Formula & Space group & Case & Functional & Remark & Result & measured \\
\hline
TiAl3-type VPt$_{3}$ & - & substitutional Ir on the vanadium site, dopant: Ir, 20% & LDA & - & electronic density of states near the Fermi level (within about 0.4 eV) 0.956 states/eV per atom; spin polarization P close to the Fermi level 2.81 %; total spin magnetic moment of the cell 0.347 μB; max. atomic spin moment m$_{s}$ 0.106 μB & - \\
CsRbH$_{2}$Cl$_{4}$ & I422, No. 97 & - & r2SCAN & - & Hill-averaged shear modulus G$_{H}$ 5.93 GPa; aggregate Young's modulus Y (VRH) 15.58 GPa; elastic stiffness constant C$_{11}$ 22.10 GPa; elastic stiffness constant C$_{12}$ 13.38 GPa; elastic stiffness constant C$_{13}$ 9.47 GPa; elastic stiffness constant C$_{33}$ 18.74 GPa & - \\
(0 0 1) Sr$_{2}$SnS$_{3}$ surface & C2/c, No. 15 & 15.9-Å-thick slab & PBEsol & - & electron affinity (EA) 1.84 eV & - \\
Ba$_{2}$Ga$_{7}$Sn & C222, No. 21 & substitutional Cu on the Ga site (site 3 of 5), 1/21 substitution & PBEsol & - & electronic density of states near the Fermi level (within about 0.4 eV) 0.276 states/eV per atom & - \\
Ba$_{2}$AgAuSb$_{2}$ & P$\bar{6}$m2, No. 187 & substitutional Ge on the Sb site (next to 3 Ag), 1/8 substitution & rVV10 & - & electronic density of states near the Fermi level (within about 0.4 eV) 0.259 states/eV per atom & - \\
(1 0 1) Nb$_{4}$VGa$_{3}$ surface & I4/mcm, No. 140 & 11.1-Å-thick slab & SevenNet-0 (machine-learned potential) & - & surface energy 2.04 J/m2 & - \\
GdGa$_{3}$O$_{6}$ & C2/m, No. 12 & - & MS1 & - & formation energy -2.28 eV per atom & - \\
La2Sc & R32 & (10-10) surface, 5.3 Å film & r2SCAN & - & mean nearest-neighbour (NN) spacing 3.223 Å; vertical distance between the film's topmost and bottommost nuclei 3.959 Å; smallest interatomic separation 3.121 Å & - \\
Y$_{2}$Sc$_{3}$In$_{3}$N$_{8}$ & Cmm2, No. 35 & neutral Sc vacancy defect (site 1 of 2), 32-atom host supercell & GAM & - & total spin magnetic moment of the cell 2.951 μB; max. atomic spin moment m$_{s}$ 0.322 μB & - \\
(0 1 0) CdS surface & Pmmn, No. 59 & 6.4-Å-thick slab & PBEsol & - & computed bandgap 1.72 eV & bulk CdS (phase not stated): band gap 2.4 eV (bulk crystal) \\
Co$_{3}$Sn$_{2}$Se$_{2}$ & R$\bar{3}$m, No. 166 & substitutional Te on the Se site, 1/8 substitution & PBEsol & - & a 5.357 Å; c-axis lattice parameter 13.73 Å; avg. dopant–NN distance (3 neighbors) 2.406 Å; relative change in volume per atom 1.488 % & - \\
fergusonite LaNbO4 & C2/c & Ir substituting for Nb, 1 in 4 & LDA & doubtful: it includes the strain energy of another functional's geometry & substitution energy E$_{sub}$ 8.22 eV & - \\
(1 0 1) Zr$_{4}$IrPt surface & P4/mcc, No. 124 & 8.4-Å-thick slab & r2SCAN & - & work function 3.63 eV & - \\
HfCoNi$_{4}$ & F$\bar{4}$3m, No. 216 & neutral Co-on-Hf antisite defect, 24-atom host supercell & PBEsol+DMFT & - & largest screened d-shell local moment in the paramagnetic phase 1.487 μB; largest instantaneous d-shell magnetic moment 1.804 μB & - \\
Sn$_{5}$Ge$_{7}$ & P2, No. 3 & - & PBEsol & - & electronic density of states near the Fermi level (within about 0.4 eV) 0.095 states/eV per atom & - \\
Ti$_{2}$VPd$_{9}$ & P4/mmm, No. 123 & neutral Pd vacancy defect (site 4 of 4), 48-site supercell, all Δμ = 0 relative to the elemental phases & r2SCAN & doubtful: the run may have ended in a false, metastable or unconverged electronic or spin state & formation enthalpy 2.09 eV & - \\
(11$\bar{2}$0) Ga$_{2}$NAs surface & R3m, No. 160 & 5.4-Å-thick slab & r2SCAN+rVV10 & - & electron affinity (EA) 4.57 eV & - \\
In3Al2P4As & C2 & (100) surface, 13.6 Å film & r2SCAN & - & electron affinity (EA) 3.98 eV & - \\
TiAl3 & I4/mmm & Re substituting for Ti (site 1 of 2), 25% Re & HSE06 & - & electronic density of states near the Fermi level (within about 0.4 eV) 0.328 states/eV per atom & - \\
(10$\bar{1}$1) Na$_{2}$ThP$_{2}$ surface & P$\bar{3}$m1, No. 164 & 10.1-Å-thick slab & r2SCAN-L & - & IP 3.48 eV & - \\
Mg2Pt & I4/mcm & (101) surface, 6.3 Å film & rMS-RPBEl & doubtful & electronic density of states near the Fermi level (within about 0.2 eV) 0.407 states/eV per atom & - \\
Heusler NbRu$_{2}$Al & - & substitutional Pd on the Al site, 1/8 substitution & HSE06 & - & substitution energy E$_{sub}$ 4.03 eV & - \\
Ca2Pb2Te3S & I4/mmm & - & r2SCAN & - & elastic Debye temperature θ$_{D}$ 217.0 K & - \\
TeS$_{2}$ & C2, No. 5 & sheet, 1L nanosheet & r2SCAN+D3(BJ) & - & electron affinity (EA) 3.81 eV & - \\